First-principles data

RPBE//rev-vdW-DF2 gives CF3(ads) → CF2(ads) + F(ads) on the Mo(110) surface (remark: not checked against measurements) a ΔEr (each adsorbed species calculated separately) of -0.84 eV.
RPBE//rev-vdW-DF2 gives CHC(O)CHCC(C)CC(ads) → CCC(C)CCHC(C)O(ads) + H(ads) on the Ru(10-11) surface (remark: not checked against measurements) a ΔEr (each adsorbed species calculated separately) of -0.47 eV.